Calculated properties

[r²SCAN+rVV10] C14H17NO3 (P-1): electron effective mass = 5.70 m_e